Calculated properties

According to DFT (LDA), an In dopant on a Pb site (InPb) (site 4 of 4) in Pb₄Sn₃Se₂Te₅ (Cm) (site fraction 1/12) has a substitution energy of 0.34 eV.

At the DFT-r2SCAN level, the (001) surface of Pd₇Cu₄In (P1̄) (13.2 Å thick) shows a work function of 4.87 eV.

According to DFT-HSE06, a Hg dopant on a Zn site (HgZn) in RbZn₂BO₃Br₂ (R32) (site fraction 1/8) has a lattice constant a of 5.019 Å, a lattice constant c of 30.09 Å, a mean distance from the doped site to its 3 nearest neighbours of 2.242 Å and a change in volume per atom of 1.992 %.

At the MACE-MPA-0 (machine-learned potential) level, a neutral O monovacancy (VO) in TeO₃ (P6₃22) (in the oxygen-rich limit, using a cell of 48 atoms) shows a formation energy of 1.26 eV.

At the DFT (LDA) level, a neutral F monovacancy (VF) (2-fold site) in TlAlF₄ (C2/c) (24-site supercell) shows a net spin moment of the cell of 0.930 μB and a largest spin moment on one atom of 0.390 μB.

At the GAM level, the (001) surface of rock salt CeO (7.4 Å thick) shows a work function of 2.56 eV.

According to DFT-HSE06, the (100) surface of KAuCl₂ (C2/m) (12.2 Å thick) has a calculated band gap of 5.03 eV.

At the rMS-RPBEl level, the (100) surface of LaSc2Ga2 (I4/mmm) (4.4 Å film) shows a work function of 2.55 eV.

At the TASK level, a Ta dopant on an As site (TaAs) (6-fold site) in monoclinic As₂Te₃ (site fraction 1/12) (remark: doubtful) shows a net spin moment of the cell of 2 μB and a largest spin moment on one atom of 1.147 μB.

According to DFT-PBEsol, K₂AgAuZrS₄ (C222) has a calculated band gap of 1.39 eV.

At the DFT-PBEsol level, Ir substituting for Ga in V2GaC (P63/mmc) (1 in 8) shows a density of states within about 0.4 eV of the Fermi level of 0.551 states/eV per atom.

At the DFT-PBEsol level, the (110) surface of Ta₅W (P4/mmm) (9.2 Å thick) shows a work function of 4.83 eV.